Simulation summary

When a C atom (bonded to 3 H and C; C-C 1.53 Å; one of 2 alike) of intact adsorbed Hf(NEtMe)4 on amorphous SiO2 bearing 4.1 OH groups per square nanometer (coverage 0.69 per nm²) is calculated with HSE06 ΔSCF on r²SCAN+rVV10 geometries (remark: not checked against measurements; one small patch, and a learned potential made the glass; the surface is metastable, as it has a lower form; at best metastable, as a reacted form is lower), the carbon 1s core-electron binding energy shift (ΔCEBE) from the C site with 3 H and one C as bonded neighbours in an isolated TEMAH molecule is 0.31 eV.